Computed values

FeB-type ThSi | PBEsol + SOC | resistivity ρ at 300 K 75.0 μΩ·cm
Er6Cu16Al7 (Fm-3m) | DFT-r2SCAN | resistivity ρ at 300 K 58.0 μΩ·cm
LaAuIn (P-62m) | DFT-r2SCAN | resistivity ρ at 300 K 46.0 μΩ·cm
BaCu2As2 (I4/mmm) | DFT-r2SCAN | resistivity ρ at 300 K 50.0 μΩ·cm